According to HSE06, a Si vacancy with added 4 H near the interface of SiO2 on the polar faces of 4H-SiC (3.2 Å into the 4H-SiC from its (0001) silicon-face interface with SiO2 (interface 1)) (remark: one site in one model; the defect moves or rebonds away from this site; not checked against measurements) has a −ΔE for the capture of 4 free H atoms, with q = 0 before and after capture of 16.24 eV, a binding energy (positive if bound) relative to 4 free H atoms (Fermi level at the VBM of 4H-SiC) of 12.79 eV and a binding energy (positive if bound) relative to 4 free H atoms (Fermi level at mid-gap of 4H-SiC) of 15.51 eV.